compound  space group  system  functional  remark  result
CrB-type ScSi  Cmcm  -  r2SCAN + Boltzmann transport  this method missed its lab check  ρ<sub>ph</sub> along the a axis at 673 K 117 micro-ohm cm; b-axis phonon-limited resistivity at 673 K 74.9 micro-ohm cm; c-axis phonon-limited resistivity at 673 K 21.8 micro-ohm cm; phonon-limited electrical resistivity at 673 K, averaged over directions 44.3 micro-ohm cm
amorphous InGaZnO4 of low density (5.53 g/cm³)  -  Ga atom (bonded to 5 O; to 4 O without the defect; 2.95 Å from the defect) at interstitial H (charge -1; as a hydroxyl; nearest metals Ga at 2.4 Å, In at 2.6 Å, In at 2.7 Å, Ga at 2.7 Å and Ga at 2.9 Å)  r2SCAN meta-GGA  such values missed their lab check; a learned potential made the glass; metals trap two of the electrons, and in HSE06 such forms are almost never as stable as charge +1  ⁷¹Ga quadrupolar coupling constant C_Q -19.5 MHz; asymmetry parameter η of the electric field gradient tensor 0.76
amorphous Al<sub>2</sub>O<sub>3</sub> with 7.2 OH/nm²  -  reaction [CH3O3S]* + MoCl5 → Cl* + [CH3O3S]MoCl4 at a full inhibitor layer of methanesulfonic acid (bound by MeSO3H + OH* → CH3SO3* + H2O; 3.6 per nm²), 1.11 nm² cell, gas at 10 Pa  transition-state theory on r2SCAN+rVV10  not checked against measurements; in the adsorbed product the ligand only bridges to the surface; one patch of a glass that a learned potential made; the slab has a lower form; with estimated vibrations  Arrhenius activation energy for desorption of the gaseous product at 400 °C 1.24 eV; log10 A (s⁻¹) for desorption of the gaseous product at 400 °C 20.8; log10 of the rate coefficient for desorption of the gaseous product in s⁻¹ at 400 °C 11.5
amorphous SiO2  -  one H2O molecule, at one cell's bottleneck, centred 2.48 Å from the nearest atom of the undisturbed glass, closest contact H to O 1.86 Å  rev-vdW-DF2 on r2SCAN+rVV10 geometries  the same calculation in r2SCAN+rVV10 missed its lab check on average over such films; a learned potential made the glass; the gas only turns or shifts at the saddle; the barrier is only a lower bound for its path; one of the path's saddles is unconfirmed, so the barrier may be too low; the top is approximate, as no saddle converged  permeation barrier (highest point on the lowest-barrier path through the glass, relative to the free gas) -0.12 eV; migration energy E<sub>m</sub> (deepest site to the peak of the lowest-barrier path across the glass) 0.26 eV
Pt2Mo-type VNi<sub>2</sub>  -  (110) top surface, current in that plane and perpendicular to [1-10], single crystal with fully diffuse surfaces  r2SCAN + a Boltzmann size-effect model  not checked against measurements; its bulk resistivity comes from a calculation that missed its lab check  line resistivity at 295 K (5 nm CD, aspect ratio 1) 103 micro-ohm cm; line resistivity at 295 K (10 nm CD, aspect ratio 1) 72.7 micro-ohm cm; line resistivity at 295 K (20 nm CD, aspect ratio 1) 57.3 micro-ohm cm
the gas-phase ion-pair formation e⁻ + MoO(OMe) → Mo(OMe)⁺ + O⁻ + e⁻  -  -  CCSD(T)//ωB97X-D3(BJ)  not checked against measurements; some of this molecule's thresholds have a large triples correction  thermodynamic energy threshold E<sub>thr</sub> at 0 K 12.60 eV
diffusion of Ta along the (10-11)[1-210] symmetric tilt GB in hcp Ru  -  -  DFT (PBEsol)  the same calculation in r2SCAN missed its lab check  migration barrier of the Ta_Ru–V_Ru complex in the [1-210] direction 2.00 eV; migration barrier of the Ta_Ru–V_Ru complex in the [10-1-2] direction 2.74 eV
Si(100)-(2×1), with one NH2 and one H on each dimer, and every NH2 on the same side of the row  -  aniline adsorbed, 1.18 nm² cell  transition-state theory on rev-vdW-DF2//r2SCAN+rVV10  not checked against measurements  E<sub>a</sub>(molecular desorption, 250 °C) in the Arrhenius rate law 0.53 eV; log10 of the rate coefficient for molecular desorption in s⁻¹ at 150 °C 10.6; log10 of the rate coefficient for molecular desorption in s⁻¹ at 250 °C 11.8; log10 of the rate coefficient for molecular desorption in s⁻¹ at 350 °C 12.6; log10 of the rate coefficient for molecular desorption in s⁻¹ at 450 °C 13.1
bare Mo(110)  -  band of the up-and-down vibration of H bonded to three Mo (mixed with the in-plane vibration of H bonded to three Mo; one mode per cell) at the reacting site before the step Br* + H* → HBr (earlier: HBr dissociates at a bond to H), 1.1 nm² cell  DFT (PBEsol)  such values missed their lab check in r2SCAN+rVV10  harmonic frequency ω 1166 1/cm
elementary step B2_ads → 2 B_ads at the Al-terminated RuAl(100) surface  -  -  harmonic transition-state theory on r2SCAN+rVV10//rev-vdW-DF2  the same calculation in rev-vdW-DF2 missed its lab check on barriers; the saddle has no imaginary mode on a rigid slab  log10 k<sub>f</sub>(200 °C) in s⁻¹ -4.8; log10 k<sub>f</sub>(300 °C) in s⁻¹ -1.6; log10 k<sub>f</sub>(400 °C) in s⁻¹ 0.7
amorphous 4:2:3 indium-gallium-zinc oxide  -  O atom (neighbours Zn at 1.94 Å (which has 4 O), Ga at 2.06 Å (5 O), Zn at 2.12 Å (5 O), In at 2.30 Å (5 O); 3.25 Å from the defect) at an O vacancy (charge 0; the missing O was bonded to 3 In and 1 Zn; nearest metals In at 1.8 Å, Zn at 1.8 Å, In at 2.5 Å, In at 3.1 Å and Zn at 3.6 Å), 1 eV broadening, energy scale calibrated to ZnO's measured peak  LAK with a full core hole on r2SCAN geometries  not checked against measurements; a learned potential made the glass  absolute height of the 1st of 2 peaks in the oxygen K-edge absorption spectrum 1.16 Mb; absolute height of the 2nd of 2 peaks in the oxygen K-edge absorption spectrum 0.50 Mb
the gas-phase dissociation PbOF2⁺ → PbF2⁺ + O  -  -  ωB97M-V//ωB97X-D3(BJ)  not checked against measurements  ΔE<sub>diss</sub>(0 K) 1.00 eV
an isolated pair of neutral Lu and Pt atoms  -  lowest electronic state found  scalar-relativistic r2SCAN  -  energy of the highest occupied orbital at an internuclear distance of 1 Å -3.44 eV; energy of the highest occupied orbital at an internuclear distance of 1.1 Å -3.33 eV; energy of the highest occupied orbital at an internuclear distance of 1.2 Å -3.20 eV; energy of the highest occupied orbital at an internuclear distance of 1.3 Å -3.28 eV; energy of the highest occupied orbital at an internuclear distance of 1.4 Å -3.32 eV; energy of the highest occupied orbital at an internuclear distance of 1.5 Å -3.36 eV
the gas-phase dissociation InMe(iBu)⁻ → In(iBu)⁻ + CH3  -  -  ωB97M-V//ωB97X-D3(BJ)  not checked against measurements  ΔE<sub>diss</sub>(0 K) 2.29 eV
atomic H adsorbed on bare TiN(111), ending in Ti  -  coverage 1.08 per nm²  r2SCAN+rVV10  the slab's magnetism is unchecked; the slab's magnetism is probably much exaggerated  E<sub>def</sub>,surf 0.01 eV; adsorbate-surface interaction energy E<sub>int</sub> at the adsorbed geometry -3.71 eV; adsorption energy contribution from nonlocal vdW correlation -0.03 eV; adsorption-induced change in zero-point energy 0.19 eV; highest adsorbate harmonic frequency 1064 1/cm
monoclinic (P21/c) HfO<sub>2</sub> with Al on 12.5% and Ge on 6.25% of cation sites and compensating vacancies on 3.12% of O sites  -  stress-free, one quasi-random Hf26Al4Ge2O62 cell  r2SCAN+rVV10  -  beta angle of the monoclinic unit cell 98.9 deg; cell volume normalized per cation site 33.42 Å³
the gas-phase ligand exchange TaBr5 + AlH3 → TaHBr4 + AlH2Br  -  -  transition-state theory with Eckart tunneling on CCSD(T)//ωB97X-D3(BJ)  not checked against measurements; in ωB97M-V at 300 °C it's limited by collisions, so only an upper bound; overstated, as the saddle lies below the reactants; its basis overbinds saddles with such heavy atoms, so the barrier is probably too low  log₁₀[k<sub>∞</sub>(100 °C)/(cm³ molec⁻¹ s⁻¹)] -9.4; log₁₀[k<sub>∞</sub>(200 °C)/(cm³ molec⁻¹ s⁻¹)] -9.3; log₁₀[k<sub>∞</sub>(300 °C)/(cm³ molec⁻¹ s⁻¹)] -9.3; log₁₀[k<sub>∞</sub>(400 °C)/(cm³ molec⁻¹ s⁻¹)] -9.3
(Zn, Ti)-codoped w-GaN with Zn on 12.5% and Ti on 12.5% of cation sites  -  stress-free, one quasi-random Ga36Zn6Ti6N48 cell, uniform polarization reversal through the layered hexagonal structure  r2SCAN+rVV10  this method missed its lab check; real films switch at far lower fields  forward-switching intrinsic E<sub>c</sub>, from the steepest gradient of the energy–polarization path 28.8 MV/cm; backward-switching intrinsic E<sub>c</sub>, from the steepest gradient of the energy–polarization path 29.5 MV/cm
amorphous HfO<sub>2</sub> with 6.7 OH groups/nm²  -  C atom (bonded to 3 H and C; one of 3 alike) of intact adsorbed NEt3, coverage 0.84 per nm²  r2SCAN on r2SCAN+rVV10 geometries  one small patch, and a learned potential made the glass  Bader charge on C in the ground state -0.02 e; Bader charge on core-ionised C, counting the hole's positive charge -1.13 e; number of electrons gained by the adsorbate on core-hole formation from Bader analysis, which overestimates the charge transfer 0.09; initial-state ΔBE(C 1s) range across like atoms (max − min) 0.34 eV
F replacing O in the Mo(110) / a-SiO<sub>2</sub> / Mo(110) stack with 1.8 O atoms per nm² in excess  -  3.2 Å from the electrode's outer plane at interface 1, in the amorphous SiO2, at a site bonded to 2 Mo + 1 Si, 8.9×10¹³ per cm²  LAK  one site in one model; the defect moves or rebonds away from this site; includes another atom's leaving its site  defect-induced gain in Bader electrons of the electrode -0.21; Bader charge on F -0.90 e
hexagonal GaN  P6<sub>3</sub>mc  O replacing N at a screw-type threading dislocation with a c-type Burgers vector, Burgers vector [0001], line along [0001], lowest core structure found, one defect per 10.4 Å of line  HSE06 on r2SCAN geometries  the same calculation in r2SCAN missed its lab check in Si  E<sub>b</sub> to the dislocation (E<sub>b</sub> > 0 attractive), E<sub>F</sub> − E<sub>VBM</sub> = 1.36 eV 1.22 eV; E<sub>b</sub> to the dislocation (E<sub>b</sub> > 0 attractive), E<sub>F</sub> − E<sub>VBM</sub> = 3.07 eV 2.47 eV
rock-salt phase of Al<sub>0.75</sub>Sc<sub>0.25</sub>N containing 18.8 at.% Mg (cation basis) with a compensating N-site vacancy fraction of 6.25%  -  stress-free, one quasi-random Al27Sc12Mg9N45 cell  r2SCAN+rVV10  -  effective CN of Al 5.4; average bond length l<sub>av</sub> of Al 2.041 Å; effective CN of Sc 5.6; average bond length l<sub>av</sub> of Sc 2.167 Å; effective CN of Mg 5.0; average bond length l<sub>av</sub> of Mg 2.133 Å
aqueous cleavage of the In-O bond of In(OH)2(H2O)-OGa(OH)2(H2O) (a cluster model of an oxide of In, Ga, Zn or Sn, such as IGZO or ITO) by HF2⁻  -  3 further explicit waters, etchant at 1 mol/L, a path on which the metal first binds the new group  PBE0-D3(BJ)/SMD//B3LYP-D4  this method missed its lab check; the change with temperature is unreliable; the metal has fewer neighbors than in many solids, so may react far more easily than its film; the metal may hold too few waters; ωB97M-V's barriers on metals are below measured ones; forms with a further bridge, which can be much lower, were left out  log10 of the per-bond transition state theory rate in s⁻¹ at 80 °C in 1 M etchant 7.3
the gas-phase dissociation AlMe2(OtBu) → AlMe(OtBu) + CH3  -  -  ωB97M-V//ωB97X-D3(BJ)  not checked against measurements  BDE(0 K) 3.64 eV